Calculated properties

α-GaN, complex formed by a substitutional cadmium impurity at the gallium site and a substitutional scandium impurity at the gallium site (Cd_{Ga}–Sc_{Ga}), charge 0, spin 1/2, about Cs symmetry, nucleus: Ga with 4 N at 1.94 to 1.95 Å, 4.37 Å from the atom with the most spin, mean of 2 alike
functional: HSE06 hybrid DFT
remark: the isotropic part lacks core polarization
principal value of A(⁶⁹Ga) closest to zero: -9.39 MHz
intermediate-magnitude principal value of the ⁶⁹Ga hyperfine tensor: -11.6 MHz
⁶⁹Ga A-tensor eigenvalue of largest magnitude: -11.9 MHz

NiSi (space group No. 62), substitutional As-As pair on Si sites, MnP-type structure, 96-site supercell, pair separation 3.77 Å, lattice-site separation 3.80 Å, 2 shared host neighbors
functional: RPBE on rescaled r2SCAN geometries
remark: not checked against measurements
binding energy of the complex (positive if association is favoured): 0.005 eV

Si52N56H16 supercell representing Si-rich amorphous SiN:H with 13 at% H, reaction Si-H + NH3 → Si-NH2 + H2 of one molecule with one Si-H bond, at one 1.48 Å bond picked as typical, with the attacked Si bonded to H at 1.48, N at 1.75, N at 1.77 and Si at 2.41 Å, and the leaving H to 1 Si, before the molecule comes
functional: r2SCAN+rVV10
remark: the glass is a bond-switching model
Bader charge on Si at the site of attack: 2.14 e
partial charge (Bader) on the leaving H: -0.65 e

the reaction AlClF2* → AlF2* + Cl* on Al-terminated D023-ZrAl3(110)
functional: harmonic transition-state theory on optB88-vdW//rev-vdW-DF2
remark: the same calculation in rev-vdW-DF2 missed its lab check on barriers
log10 k_fwd (s⁻¹) at 200 °C: 9.6
log10 k_fwd (s⁻¹) at 300 °C: 10.2
log10 k_fwd (s⁻¹) at 400 °C: 10.6
log10 of the reverse reaction rate per site in s⁻¹ at unit coverages and 300 °C: 11.5
log10 of the reactive sticking coefficient at 300 °C: 0.0

Ta2C (space group No. 164), one F atom captured by the Ta monovacancy
functional: r2SCAN+rVV10 on rescaled r2SCAN geometries
remark: not checked against measurements
log10 of the vacancy-to-host-atom ratio at which half of the fluorine is trapped at 100 °C: -40.1
log10 of the vacancy-to-host-atom ratio at which half of the fluorine is trapped at 400 °C: -22.5
log10 of the vacancy-to-host-atom ratio at which half of the fluorine is trapped at 800 °C: -14.4

GaF3(01-12), fivefold site, ligand transfer F* + GeCl4 → Cl* + GeFCl3, which hands Cl to a top Ga atom (originally bonded to 5 F), cell area 2.01 nm²
functional: RPBE//r2SCAN+rVV10
remark: not checked against measurements
energy of the deepest well located, relative to the separated reactants: -0.13 eV

IrAl3 (space group No. 194), isostructural with Na3As
functional: RPBE
lattice constant a: 4.319 Å
lattice constant c: 7.830 Å
experimental value: c = 7.756 Å (Na3As type)

a bilayer of MoSSe (Se-Mo-S from the bottom) on MoSSe (S-Mo-Se from the bottom) sliding from AbA BcB to AbA CaC stacking, at +2% biaxial strain, sites lettered from the bottom, anions in capitals
functional: DFT-LDA
remark: not checked against measurements
monolayer C11^2D: 116.5 N/m
monolayer C12^2D: 26.4 N/m

amorphous In-Ga-Zn-O (In:Ga:Zn = 10:1:1), O atom (bonded to 4 In; 3.71 Å from the defect) at interstitial H (charge +1; as a hydroxyl; nearest metals In at 2.7 Å, In at 2.7 Å, In at 2.9 Å, Zn at 3.1 Å and In at 3.1 Å)
functional: HSE06 on r2SCAN geometries
remark: such values missed their lab check; a learned potential made the glass
¹⁷O QCC (C_Q): -2.37 MHz

ZrO2(-111) (monoclinic, fluorinated surface, 18.0 F/nm²), ligand transfer F* + AlCl2(CH3) → Cl* + AlFCl(CH3), which hands Cl to a top Zr atom (originally bonded to 5 F and 3 O), cell area 1.33 nm²
functional: r2SCAN+rVV10
remark: this method missed its lab check on barriers; a higher saddle may lie on the way; a more strongly bound state lies off this path; the barrier may be largely the molecule's release from another site; the starting site has a lower form; the surface is metastable, as it has a lower form
Ea,overall (largest rise from any state to a later one, incl. desorption): 1.63 eV

low-density amorphous structure of InGaZnO4 at 5.53 grams per cubic centimetre, O atom (neighbours Ga at 1.87 Å (which has 4 O), In at 2.02 Å (5 O), In at 2.14 Å (5 O)), quenched structure 5 without defects, reorganized into a lower-energy form, spectrum broadened by 1 eV, energy scale aligned using the measured ZnO peak
functional: r2SCAN with half a core hole
remark: such values missed their lab check; a learned potential made the glass
E_onset (O K-edge, σ = 0.25 Mb): 531.65 eV
absorption-weighted mean photon energy ⟨E⟩ at the O K edge from 528 to 548 eV: 538.75 eV
E_peak (O K-edge XAS, peak 1 of 4): 533.3 eV
energy position of oxygen K-edge XANES peak 2 of 4: 535.1 eV
O K-edge absorption peak energy (3rd of 4 peaks): 537.3 eV
O K-edge XANES peak energy (peak 4 of 4): 544.5 eV

2H-AlN, complex formed by a substitutional carbon impurity at the nitrogen site and a substitutional hafnium impurity at the aluminum site (C_{N}–Hf_{Al}), C3v-symmetric defect, net charge 0
functional: PBEsol at r2SCAN's lattice
mean C–Al distance (defect C to 3 Al neighbours): 1.915 Å

N/Si(100), coverage 3.4 N nm⁻², adsorbed on the clean p(2×2) buckled-dimer reconstruction, cell area 1.18 nm²
functional: HSE06//r2SCAN+rVV10
remark: a rebuilt layer, which a real surface needn't reach; r2SCAN+rVV10 missed its lab check on level shifts
HOMO level of the slab's upper half relative to vacuum: -5.22 eV
conduction band minimum of the slab's upper half relative to vacuum: -4.20 eV

MoOCl3 + SiH2Cl2 → MoH(O)Cl2 + SiHCl3 (gas-phase ligand exchange)
functional: CCSD(T)//ωB97X-D3(BJ)
remark: not checked against measurements
enthalpy of reaction at 298 K: -8.0 kJ/mol

freestanding ZrO2 membrane with (100) faces and 6 cation layers, derived from the polar oIII polymorph (Pca2_1), polarization along c, 1×2 supercell of 51 Å², unpassivated, 1 Mg on Zr sites plus 1 V_O, dopants in the central layers
functional: r2SCAN+rVV10
remark: not checked against measurements; the doped film is only metastable; includes a rearrangement of a face
solution energy of Mg taking up rock-salt MgO and giving off monoclinic ZrO2: 1.634 eV per Mg
absolute difference in vacuum-level step between the doped and undoped films: 0.17 eV

regular Si-Si bond with added OH near the interface of nitrided SiO2 on Si(001), depth in Si = 1.2 Å, relative to interface 1
functional: r2SCAN meta-GGA
remark: one site in one model; one charge is only metastable; a lower structure may be missing; its rebonding leaves an atom further out short of a bond; the defect moves or rebonds away from this site; the same calculation in HSE06 missed its lab check
+1/0 CTL with respect to the VBM of Si: 1.01 eV